Simulation summary

## YAuSnTe3 in Pnma
r2SCAN+rVV10 results
calculated least direct gap with spin-orbit coupling: 0.99 eV